Computed values

amorphous In-Ga oxide (In:Ga = 2:1), In atom (bonded to 5 O and 1 H; to 5 O without the defect; 2.20 Å from the defect) at interstitial H (charge -1; as H on metal; nearest metals In at 1.8 Å, In at 2.2 Å, In at 2.5 Å, In at 3.0 Å and In at 3.2 Å)
functional: LAK on r2SCAN geometries
remark: such values missed their lab check, which had only other elements; a learned potential made the glass; usually not the lowest form at this charge; includes a lasting rearrangement of the glass
¹¹⁵In quadrupole coupling C_Q (eQV_zz/h): 138 MHz

In2O3 (amorphous), In atom (bonded to 5 O; to 6 O without the defect; 2.40 Å from the defect) at an O vacancy holding two H (charge +2; as one H on metal and a hydroxyl; the missing O was bonded to 4 In; nearest metals In at 2.0 Å, In at 2.3 Å, In at 2.4 Å, In at 3.0 Å and In at 3.7 Å)
functional: HSE06 on r2SCAN geometries
remark: such values missed their lab check, which had only other elements; a learned potential made the glass
¹¹⁵In quadrupole coupling C_Q (eQV_zz/h): 198 MHz

amorphous InGaZnO4 of low density (5.24 g/cm³), In atom (bonded to 5 O at 2.10 to 2.14 Å), defect-free, quenched sample 7
functional: LAK on r2SCAN geometries
remark: such values missed their lab check, which had only other elements; a learned potential made the glass
¹¹⁵In quadrupole coupling C_Q (eQV_zz/h): 174 MHz

amorphous In-Ga-O with In:Ga = 3:1, In atom (bonded to 6 O; 2.74 Å from the defect) at an O vacancy holding two H (charge +2; as one H on metal and a hydroxyl; the missing O was bonded to 1 In and 2 Ga; nearest metals In at 1.8 Å, Ga at 1.8 Å, Ga at 2.7 Å, Ga at 2.9 Å and Ga at 3.5 Å)
functional: r2SCAN meta-GGA
remark: such values missed their lab check, which had only other elements; a learned potential made the glass
¹¹⁵In quadrupole coupling C_Q (eQV_zz/h): -159 MHz
η (EFG): 0.32

amorphous In-Zn-O with In:Zn = 1:2, In atom (bonded to 5 O; 3.26 Å from the defect) at interstitial H (charge -1; as H on metal; nearest metals Zn at 1.6 Å, In at 2.0 Å, Zn at 2.3 Å, Zn at 2.8 Å and In at 3.3 Å)
functional: r2SCAN meta-GGA
remark: such values missed their lab check, which had only other elements; a learned potential made the glass; usually not the lowest form at this charge
¹¹⁵In quadrupole coupling C_Q (eQV_zz/h): 95 MHz
η (EFG): 0.40

non-crystalline In–Ga–Zn oxide with [In]:[Ga]:[Zn] = 1:2:1, In atom (bonded to 6 O at 2.06 to 2.42 Å), pristine, quenched model 4
functional: LAK on r2SCAN geometries
remark: such values missed their lab check, which had only other elements; a learned potential made the glass
¹¹⁵In quadrupole coupling C_Q (eQV_zz/h): 202 MHz

non-crystalline In–Ga–Zn oxide with [In]:[Ga]:[Zn] = 3:1:1, In atom (bonded to 5 O at 2.02 to 2.55 Å), pristine, quenched model 1
functional: r2SCAN meta-GGA
remark: such values missed their lab check, which had only other elements; a learned potential made the glass; the sign means little, as η is near 1
¹¹⁵In quadrupole coupling C_Q (eQV_zz/h): -322 MHz
η (EFG): 0.97

non-crystalline In–Ga–Zn oxide with [In]:[Ga]:[Zn] = 2:1:1, In atom (bonded to 7 O at 2.14 to 2.61 Å), pristine, quenched model 2
functional: LAK on r2SCAN geometries
remark: such values missed their lab check, which had only other elements; a learned potential made the glass
¹¹⁵In quadrupole coupling C_Q (eQV_zz/h): -120 MHz